Computed values

According to DFT (r2SCAN), B incorporated on the C sublattice (BC) in CaLa2CBi in P4/mmm (16.7% B-doped) has a mean density of states in a window of roughly ±0.4 eV centred on EF of 0.512 states/eV per atom.
According to r²SCAN+D3(BJ), a neutral V vacancy (8-fold site) in V3O7 in Pmmn (40-atom cell) has a maximum displacement of a host atom from its unrelaxed position of 1.607 angstrom.
According to r²SCAN-L, ordered Ta0.5Nb0.5W in F-43m has a mean density of states in a window of roughly ±0.4 eV centred on EF of 0.767 states/eV per atom.
According to BLYP, the InAu3Sn (100) surface in Pmmn (film 5.5 angstroms in thickness) (remark: doubtful: it includes the strain energy of another functional's geometry) has a specific surface energy of 0.38 J/m^2.